{"formula": "monoclinic MgSrB2O5", "sg": "P2_1/c", "experiment": "density = 3.499 g/cm³ (calculated from X-ray cell, X-ray diffraction)", "xc": "r2SCAN", "ρ [g/cm^3]": 3.51, "E_compound − E_competing phases [meV per atom]": -1, "cohesion energy [eV per atom]": 6.27}
{"formula": "monoclinic NiZnLa2O6", "sg": "P2_1/c", "xc": "r²SCAN+U", "ρ [g/cm^3]": 7.18, "E_compound − E_competing phases [meV per atom]": 2}
{"formula": "KNaLa2V2O8", "sg": "P4mm", "xc": "SCAN", "ρ [g/cm^3]": 5.05}
{"formula": "Ti4NbN5", "sg": "P63/mmc", "xc": "r2SCAN", "ρ [g/cm^3]": 6.06, "E_compound − E_competing phases [meV per atom]": 2, "cohesion energy [eV per atom]": 6.72, "density of states at the Fermi energy [per eV per atom]": 0.36}
{"formula": "cubic Nd3AsTe3", "sg": "I4_132", "xc": "r²SCAN+rVV10", "ρ [g/cm^3]": 6.18, "E_compound − E_competing phases [meV per atom]": 57}
{"formula": "NiSi", "sg": "I4/mmm", "experiment": "NiSi (Pnma): density = 5.99 g/cm³", "xc": "r2SCAN", "ρ [g/cm^3]": 4.58, "cohesion energy [eV per atom]": 4.73, "density of states at the Fermi energy [per eV per atom]": 0.422}
{"formula": "monoclinic MnMg22Cu2O28", "sg": "C2/m", "xc": "r²SCAN+U", "ρ [g/cm^3]": 3.76, "E_compound − E_competing phases [meV per atom]": 34}
{"formula": "rhombohedral Bi2PaCa", "sg": "R-3m", "xc": "r2SCAN", "ρ [g/cm^3]": 8.42, "E_compound − E_competing phases [meV per atom]": -27, "cohesion energy [eV per atom]": 3.96}
{"formula": "Pt6SnBi", "sg": "P4mm", "xc": "r2SCAN", "ρ [g/cm^3]": 17.44, "E_compound − E_competing phases [meV per atom]": 60, "cohesion energy [eV per atom]": 5.16, "density of states at the Fermi energy [per eV per atom]": 0.64}
{"formula": "LuV6S8", "sg": "P2/c", "xc": "r2SCAN", "ρ [g/cm^3]": 4.73, "E_compound − E_competing phases [meV per atom]": 32, "cohesion energy [eV per atom]": 5.19}
{"formula": "orthorhombic Au3BaCs", "sg": "Cmcm", "xc": "PBEsol", "ρ [g/cm^3]": 9.25, "E_compound − E_competing phases [meV per atom]": 29, "density of states at the Fermi energy [per eV per atom]": 0.29}
{"formula": "tetragonal ReVBa2O8", "sg": "I-4", "xc": "r2SCAN", "ρ [g/cm^3]": 5.47, "E_compound − E_competing phases [meV per atom]": 42, "cohesion energy [eV per atom]": 5.92}
{"formula": "ZnTiNb2O8", "sg": "P-4m2", "xc": "r2SCAN", "ρ [g/cm^3]": 4.69, "E_compound − E_competing phases [meV per atom]": 67, "cohesion energy [eV per atom]": 6.23}
{"formula": "rhombohedral TaAgO3", "sg": "R-3", "experiment": "TaAgO3 (perovskite type): density = 9.244 g/cm³ (X-ray cell volume)", "xc": "r2SCAN", "ρ [g/cm^3]": 8.23, "cohesion energy [eV per atom]": 6.08}
{"formula": "rhombohedral NbMgO3", "sg": "R3c", "xc": "r2SCAN", "ρ [g/cm^3]": 4.95, "E_compound − E_competing phases [meV per atom]": 127, "cohesion energy [eV per atom]": 6.12, "density of states at the Fermi energy [per eV per atom]": 0.16}
{"formula": "trigonal B4As3S4", "sg": "P-3", "xc": "r²SCAN+rVV10", "ρ [g/cm^3]": 3.33, "E_compound − E_competing phases [meV per atom]": 16, "cohesion energy [eV per atom]": 4.58}